| compound | space group | case | theory | remark | result | observed |
|---|---|---|---|---|---|---|
| HfPtNiGa | F-43m, cubic | - | PET-OMat-S (machine-learned potential) | - | minimum optical phonon frequency ω_min at the Γ point (imaginary modes negative) 51.44 1/cm | - |
| In2Al2N3As | Pm, monoclinic | - | DFT (LDA) | - | mean atomic volume 15.1 Å3/atom | - |
| Pd5AgSe | P4/mmm, tetragonal | - | DFT (LDA) | doubtful | D(E) averaged from about 0.2 eV below to about 0.2 eV above EF 0.488 states/eV per atom | - |
| LiTlO2 | P3m1, trigonal | - | DFT (r2SCAN) | - | formation enthalpy -1.29 eV atom⁻¹ | - |
| Au2Tl2I3Br5 | P1 | -1.5% biaxial strain in the (001) plane | hybrid DFT (HSE06) | - | computed minimum vertical band gap 1.210 eV | - |
| Ti3TaNb2W3Al3 | Imm2, orthorhombic | (001)-plane biaxial strain: -1% | PET-OMat-S+D3(BJ) (machine-learned potential) | - | minimum optical phonon frequency ω_min at the Γ point (imaginary modes negative) 82.34 1/cm | - |
| double perovskite NaBa2O6I | - | - | DD-RSH-CAM | - | computed minimum vertical band gap 6.683 eV | - |
| RbNaAg4Au2S4 | C2/m, monoclinic | - | AM05 | doubtful: it includes the strain energy of another functional's geometry | formation enthalpy -0.33 eV atom⁻¹ | - |
| LiIrSe2 | R-3m, rhombohedral | - | hybrid DFT (HSE06) | - | computed band-gap energy 1.77 eV | - |
| Mg4InGaSb2N8 | Pm, monoclinic | - | DFT-PBEsol | - | minimum optical phonon frequency ω_min at the Γ point (imaginary modes negative) 92.10 1/cm | - |
| orthorhombic tridymite (SiO2) | C2221 | +2% biaxial strain in the (100) plane | non-SCC DFTB (tight binding) | - | elastic strain energy 3.415 meV/atom; ⟨σ∥⟩ (tension positive) 1.911 GPa | - |
| SrIrGe2 | R-3m, rhombohedral | (0001)-plane biaxial strain: +2.25% | hybrid DFT (HSE06) | without LO-TO splitting | highest Γ-point phonon frequency 184 1/cm | - |
| CuNi2Al3 | P4/mmm, tetragonal | - | PET-OMAD-S (machine-learned potential) | - | bulk modulus K 142 GPa | - |
| Sc2C | P-3m1, trigonal | (0001)-plane biaxial strain: +0.5% | hybrid DFT (HSE06) | - | D(E) averaged from about 0.2 eV below to about 0.2 eV above EF 0.539 states/eV per atom; mean Fermi speed 2.732 10⁵ m/s; elastic strain energy 0.724 meV/atom; ⟨σ∥⟩ (tension positive) 1.286 GPa | - |
| YCuSi | P4/nmm, tetragonal | - | hybrid DFT (HSE06) | - | bulk modulus K 96 GPa | - |
| Si3P4 | Fd-3m, cubic | - | PET-MAD-S 1.6 (machine-learned potential) | - | mean atomic volume 17.0 Å3/atom | - |
| ordered Na0.8Cs0.2I | Immm, orthorhombic | - | DFT (r2SCAN) | - | CBM effective mass 0.32 m₀ | - |
| NaAuBaSe2 | P2/c, monoclinic | - | DFT-PBEsol | - | static dielectric constant ε0 11.5 | - |
| LaAg4Si2 | I4/mmm | - | hybrid DFT (HSE06) | - | D(E) averaged from about 0.2 eV below to about 0.2 eV above EF 0.288 states/eV per atom | - |
| PdAl2 | Fm-3m | +4.5% shear strain between [110] and [001] | EAM (force field) | - | elastic strain energy -4.811 meV/atom; shearing stress (τ) -1.730 GPa | - |
| Na2GeN2 | I4/mmm, tetragonal | (100)-plane biaxial strain: +1.5% | DFT-PBEsol | without LO-TO splitting | highest Γ-point phonon frequency 942 1/cm | - |
| Si | P2_1/m, monoclinic | at 2 gigapascals | hybrid DFT (HSE06) | - | computed band-gap energy 0.80 eV | Si (cubic, Fd-3m) at ambient pressure: band gap = 1.12 eV (298 K) |
| SrPd2Au4 | I4/mmm, tetragonal | - | PET-MAD-S 1.6 (machine-learned potential) | - | shear modulus (VRH average) 26.16 GPa; modulus of elasticity (Hill average) 72.33 GPa; elastic constant C11 129.0 GPa; elastic constant C12 99.75 GPa; elastic constant C13 71.89 GPa; elastic constant C33 178.5 GPa | - |
| CaS2 | Cmcm, orthorhombic | - | WC | - | formation enthalpy -1.32 eV atom⁻¹ | - |